First-principles data

We ran r²SCAN on IrCu2Zn (space group I-4m2) and found that its Cu–Cu nearest-neighbor distance is 2.59 Å, its first-neighbor distance r(Ir–Cu) is 2.59 Å and its first-neighbor distance r(Ir–Zn) is 2.59 Å.
We ran r²SCAN on HfZrSb (space group Pnma) and found that its average interband ε₂ between 800 and 2500 nm is 33.
When Ca2NiP2 (space group C2/m) is calculated with r²SCAN, the shear modulus is 46.1 GPa, the tensile modulus is 115 GPa, the Poisson's ratio σ is 0.25, the theoretical density is 3.40 g/cm3, the K is 74.7 GPa and the universal anisotropy index (5G_V/G_R + K_V/K_R − 6) is 0.43.
When CaIn7 (space group Fm-3m) is calculated with r²SCAN, the N(E_F) is 0.50 per eV per atom.